- BaSrMgB<sub>2</sub>S<sub>6</sub> in Cm, #8, +2% biaxial strain in the (100) plane: DFT (PBEsol) elastic strain energy 5.616 meV atom⁻¹, direction-averaged in-plane stress σ<sub>ip</sub> (positive for tension) 2.047 GPa